First-principles data

Calculations on the point defect Ge$_{Se}^{0}$ (site 1 of 3) in Ge$_6$SSe$_3$Te$_2$ (space group P1, #1) (simulation box of 36 atoms) with PBEsol yield a mean outward shift of the defect site's first shell of neighbours of -0.070 Å and a largest shift of a host atom of 0.131 Å.
With r2SCAN, we obtain for the point defect Ge$_{Ti}^{0}$ (8-fold site) in ordered Zr$_{2.5}$Ti$_{2.5}$Ge$_3$ (space group Amm2, #38) (simulation box of 32 atoms) a mean outward shift of the defect site's first shell of neighbours of 0.042 Å and a largest shift of a host atom of 0.124 Å.
With r2SCAN, we obtain for the point defect V$_{Mg}^{0}$ (site 4 of 7) in Mg$_{14}$NiSn (space group Amm2, #38) (simulation box of 32 atoms) a mean outward shift of the defect site's first shell of neighbours of -0.043 Å and a largest shift of a host atom of 0.338 Å.
Calculations on a neutral Nb vacancy in Nb2CN (space group Cmc21) (32-atom cell) with r2SCAN yield a mean outward shift of the defect site's first shell of neighbours of 0.159 Å and a largest shift of a host atom of 0.206 Å.
With r2SCAN, we obtain for the point defect V$_{Fe}^{0}$ in YFe$_4$Ni$_8$ (space group C2/m, #12) (simulation box of 26 atoms) a mean outward shift of the defect site's first shell of neighbours of -0.035 Å and a largest shift of a host atom of 0.118 Å.
Calculations on the point defect Ni$_{Si}^{0}$ in ordered PtNiGe$_{0.5}$Si$_{0.5}$ (space group P4mm, #99) (simulation box of 24 atoms) with r2SCAN yield a mean outward shift of the defect site's first shell of neighbours of 0.045 Å and a largest shift of a host atom of 0.217 Å.
With r2SCAN, we obtain for the point defect V$_{Al}^{0}$ (site 1 of 2) in ordered In$_{0.375}$Ga$_{0.375}$Al$_{0.25}$P (space group Pmm2, #25) (simulation box of 64 atoms) a mean outward shift of the defect site's first shell of neighbours of -0.121 Å and a largest shift of a host atom of 0.181 Å.
Calculations on the point defect Ga$_{Al}^{0}$ (site 1 of 2) in ordered Ga$_{0.75}$Al$_{0.25}$P$_{0.375}$As$_{0.625}$ (space group Pm, #6) (simulation box of 32 atoms) with r2SCAN yield a mean outward shift of the defect site's first shell of neighbours of 0.000 Å and a largest shift of a host atom of 0.005 Å.
With r2SCAN, we obtain for the point defect Cu$_{N}^{0}$ in Zr$_4$CuC$_2$N (space group R-3m, #166) (simulation box of 32 atoms) a mean outward shift of the defect site's first shell of neighbours of 0.130 Å and a largest shift of a host atom of 0.130 Å.
Calculations on a neutral Pd vacancy (next to 8 Pd and 4 Ti) in ScTiPd6 (space group P4/mmm) (32-atom cell) with r2SCAN yield a mean outward shift of the defect site's first shell of neighbours of -0.054 Å and a largest shift of a host atom of 0.083 Å.
With r2SCAN, we obtain for the point defect Pt$_{Au}^{0}$ in Pt$_4$PdAu (space group P4/mmm, #123) (simulation box of 24 atoms) a mean outward shift of the defect site's first shell of neighbours of -0.021 Å and a largest shift of a host atom of 0.043 Å.
With r2SCAN, we obtain for the point defect Si$_{Mn}^{0}$ (site 1 of 3) in Mn$_5$Co$_6$Si (space group Immm, #71) (simulation box of 24 atoms) a mean outward shift of the defect site's first shell of neighbours of -0.040 Å and a largest shift of a host atom of 0.060 Å.
With r2SCAN, we obtain for the point defect Vac$_{Cr}^{0}$ (site 2 of 3) in Ta$_3$VCr$_7$Al (space group P3m1, #156) (simulation box of 36 atoms) a mean outward shift of the defect site's first shell of neighbours of -0.101 Å and a largest shift of a host atom of 0.164 Å.
Calculations on a neutral N vacancy in Sc9Al3N2 (space group P-3m1) (28-atom cell) with r2SCAN yield a mean outward shift of the defect site's first shell of neighbours of 0.041 Å and a largest shift of a host atom of 0.044 Å.
With r2SCAN, we obtain for a neutral Ge vacancy (site 1 of 2) in Ge2Si5C5Sn2 (space group R3m) (42-atom cell) a mean outward shift of the defect site's first shell of neighbours of -0.358 Å and a largest shift of a host atom of 0.483 Å.
With r2SCAN, we obtain for the point defect Pd$_{Rh}^{0}$ in MgRh$_2$PdB (space group P4/mmm, #123) (simulation box of 30 atoms) a mean outward shift of the defect site's first shell of neighbours of 0.029 Å and a largest shift of a host atom of 0.033 Å.